First-principles data

MnFePtNi [P4mm], -2.4% biaxial strain in the (110) plane | DFT-LDA | density of states within about 0.2 eV of the Fermi level: 0.994 states/eV per atom | mean Fermi velocity: 2.827 10⁵ m/s | spin polarisation near the Fermi level: -25.53 % | largest spin moment on one atom: 3.125 μB
CoNiSi2Bi2 [R3m] | GGA-PBE | density of states within about 0.2 eV of the Fermi level: 0.531 states/eV per atom
Hf-Nb compound Hf5Nb3 [Pm], at 20 gigapascals | WC | density of states within about 0.2 eV of the Fermi level: 1.022 states/eV per atom
zirconium molybdenum sulfide (ZrMoS4) [P2/m] | rVV10 | density of states within about 0.2 eV of the Fermi level: 0.587 states/eV per atom | spin polarisation near the Fermi level: 8.69 % | largest spin moment on one atom: 0.470 μB
Rh-Au-Pb compound RhAuPb4 [I422] | GGA-PBEsol | density of states within about 0.2 eV of the Fermi level: 0.517 states/eV per atom
palladium rhenium telluride (PdReTe4) [P-3m1], at 1.5 gigapascals | DFT-LDA | density of states within about 0.2 eV of the Fermi level: 0.892 states/eV per atom
FeTaS2Se2 [P-6m2] | DFT-LDA | density of states within about 0.2 eV of the Fermi level: 0.698 states/eV per atom | spin polarisation near the Fermi level: -13.39 % | largest spin moment on one atom: 1.544 μB
Al-Cu compound AlCu [R-3m], uniaxial [0001] strain of +1.5%, laterally clamped | GGA-PBE | density of states within about 0.2 eV of the Fermi level: 0.328 states/eV per atom | mean Fermi velocity: 9.420 10⁵ m/s | energy relative to the unstrained cell: 2.076 meV/atom | uniaxial stress, positive in tension: 3.486 GPa
PtIn2 [Fm-3m], +1% biaxial strain in the (001) plane | GGA-PBE | density of states within about 0.2 eV of the Fermi level: 0.402 states/eV per atom | mean Fermi velocity: 10.91 10⁵ m/s | energy relative to the unstrained cell: 1.575 meV/atom | mean in-plane stress, positive in tension: 1.115 GPa
platinum palladium nickel germanide (Pt2PdNiGe4) [Pm] | WC | density of states within about 0.2 eV of the Fermi level: 0.290 states/eV per atom
zirconium titanium platinum silicide (Zr2TiPtSi4) [Pm], +2% equibiaxial strain in (100) | r²SCAN | density of states within about 0.2 eV of the Fermi level: 0.506 states/eV per atom | energy relative to the unstrained cell: 6.179 meV/atom | mean in-plane stress, positive in tension: 2.526 GPa
Ru-Ni-Cu-Al compound RuNi3Cu2Al4 [P3m1] | AM05 | density of states within about 0.2 eV of the Fermi level: 0.489 states/eV per atom